First-principles data

crystal  symmetry  case  method  remark  result
alpha-Al2O3  R-3c  vacancy of Al, charge -1, spin 1, about C1 symmetry, nucleus: O with 3 Al at 1.77 to 1.84 Å, 3.12 Å from the atom with the most spin  PBEsol on HSE06 geometries  the sign means little, as η is near 1  ¹⁷O NQCC -0.92 MHz
monoclinic hafnium dioxide  No. 14  W_{i} center, charge +3, spin 1/2, about C1 symmetry, nucleus: O with 1 W at 2.05 Å and 3 Hf at 2.17 to 2.19 Å, 2.05 Å from the atom with the most spin  r2SCAN on HSE06 geometries  the sign means little, as η is near 1  ¹⁷O NQCC 2.99 MHz
IGZO (InGaZnO4)  No. 10  Ag_{Ga} center, Ga and Zn ordered in rows, charge -1, spin 1/2, about Cs symmetry, nucleus: O with 1 Ga at 1.90 Å, 2 Zn at 2.02 Å and 1 Ag at 2.15 Å, 2.15 Å from the atom with the most spin  HSE06  the sign means little, as η is near 1  ¹⁷O NQCC 1.54 MHz; asymmetry of the EFG tensor 0.94
HfSiO4  I41/amd  P on Si's site, charge -2, spin 1/2, about C1 symmetry, nucleus: O with 1 P at 1.80 Å and 2 Hf at 2.03 to 2.08 Å, 1.8 Å from the atom with the most spin  r2SCAN on HSE06 geometries  this charge is never the stable one; the sign means little, as η is near 1  ¹⁷O NQCC -2.94 MHz
α-quartz silicon dioxide  No. 154  (Al_{Si}–N_{O}) defect complex, charge +1, spin 1/2, about C1 symmetry, nucleus: O with 1 Si at 1.59 Å and 1 Al at 1.69 Å, 2.61 Å from the atom with the most spin  r2SCAN on HSE06 geometries  -  ¹⁷O NQCC -2.84 MHz; spin density integrated over the atom's Voronoi cell 0.014 electrons
monoclinic zirconium oxide  No. 14  Cu_{Zr} center, charge -2, spin 1/2, about C1 symmetry, nucleus: O with 4 Zr at 2.14 to 2.26 Å, 4.41 Å from the atom with the most spin  r2SCAN on HSE06 geometries  -  ¹⁷O NQCC -0.85 MHz; spin density integrated over the atom's Voronoi cell 0.007 electrons